Formula; Space group; System; Theory; Remark; Electron effective mass [m_e]
cesium barium telluride (Cs2BaTe2); Ibam; lattice parameters set to Cs2PbTe2 values; r2SCAN meta-GGA; -; 1.25
potassium calcium mercury antimonide (KCaHgSb); P-43m; -; TASK; doubtful; 0.41
C40H42; P-1; pressurized to 1 GPa; r²SCAN+D3(BJ); -; 2.70
Sn2MnTe2F2; P-4m2; -; HSE06 hybrid DFT; -; 0.29